| crystal | space group | system | method | remark | defect formation energy [eV] |
|---|---|---|---|---|---|
| WSSe | - | neutral vacancy on the tungsten sublattice in a sheet, 36-atom supercell, referenced to the pure elements | PBE | - | 5.72 |
| rhenium aluminum boride (Re2AlB2) | Cmmm | neutral carbon in an interstitial position, 25-atom supercell, referenced to the pure elements | PET-OMAD-S (machine-learned potential) | - | 2.98 |
| Sn3GeO8 | Pmmm | neutral H interstitial, 24-atom cell, from the pure elements | PBEsol+D3(BJ) | doubtful: it includes the strain energy of another functional's geometry | 0.25 |
| Pb2SeTe | P4mm | neutral vacancy on the lead sublattice (next to 2 Se and 4 Te), 32-atom supercell, referenced to the pure elements | r²SCAN | - | 2.39 |
| Si8Ge7Sn | Cm | neutral tin-on-silicon antisite (site 5 of 8), 48-atom supercell, referenced to the pure elements | PET-OMat-S (machine-learned potential) | - | 0.33 |
| indium aluminum arsenide (In2AlAs3) | Cm | neutral vacancy on the indium sublattice, 30-atom supercell, referenced to the pure elements | MACE-MPA-0 (machine-learned potential) | - | 2.17 |
| magnesium iridium silicide (MgIr2Si) | Fm-3m | neutral silicon-on-iridium antisite, 32-atom supercell, referenced to the pure elements | PBEsol | - | 2.36 |
| NaI | Fm-3m | neutral F interstitial, 32-atom cell, Na-rich | LDA | doubtful: it includes the strain energy of another functional's geometry | -1.86 |
| cadmium zinc oxide (CdZn3O4) | P3m1 | neutral vacancy on the zinc sublattice (site 1 of 3), 32-atom supercell, referenced to the pure elements | PBE | - | 5.08 |
| SiGe | P3m1 | neutral vacancy on the silicon sublattice (site 2 of 4), Ge-rich limit, 32-atom supercell | vdW-DF-C09 | doubtful: it includes the strain energy of another functional's geometry | 2.86 |
| cadmium mercury selenide (CdHg3Se4) | P-42m | neutral vacancy on the mercury sublattice (site 2 of 2), (001) biaxial strain ε = -0.5%, 32-atom cell, relative to the pure elements | AM05 | doubtful: it includes the strain energy of another functional's geometry | 1.99 |
| hafnium zirconium oxide (Hf3ZrO8) | Amm2 | neutral vacancy on the oxygen sublattice (site 4 of 6), 24-atom supercell, referenced to the pure elements | r²SCAN | doubtful: it includes the strain energy of another functional's geometry | 6.50 |
| Cu | Fm-3m | neutral hydrogen in an interstitial position, 27-atom supercell, referenced to the pure elements | PBE | doubtful: it includes the strain energy of another functional's geometry | 0.67 |
| YScIn2N4 | R-3m | neutral Y-on-Sc antisite, 32-atom cell, from the pure elements | AM05 | doubtful: it includes the strain energy of another functional's geometry | 0.00 |
| RuCuAl4 intermetallic | P4/mmm | neutral carbon in an interstitial position, 24-atom supercell, referenced to the pure elements | PBE | doubtful: it includes the strain energy of another functional's geometry | 1.00 |
| Mg6HgSn | P4/mmm | neutral Hg-on-Sn antisite, 32-atom cell, from the pure elements | PBE | doubtful | -0.01 |